r2SCAN ΔSCF on r2SCAN+rVV10 geometries gives a Cl atom (in Cl3H2HfO3Si; bonded to Si; one of 3 alike) of the adsorbed product of the step Hf-O-H* + SiCl4 → Hf-O-SiCl3* + HCl (earlier: HfCl4 binds at O-H and loses Cl as HCl, then H2O replaces the grafted group's Cl with OH, releasing HCl (three times)) on (101) surface of α-cristobalite SiO2 with a single-silanol density of 4.9 nm⁻² (θ = 0.61 nm⁻²) (remark: not checked against measurements; the product may have lower forms) a core-level Cl 2p3/2 binding-energy shift (relative to Cl bonded to Si in gaseous SiCl4) of -1.04 eV, an initial-state part of the Cl 2p3/2 shift (relative to Cl bonded to Si in gaseous SiCl4) of -0.34 eV and a final-state (screening) part of the Cl 2p3/2 shift (relative to Cl bonded to Si in gaseous SiCl4) of -0.70 eV.